cubic BP, K interstitial
functional: r2SCAN
distance from the K atom to its nearest neighbour, B (charge +1): 2.33 Å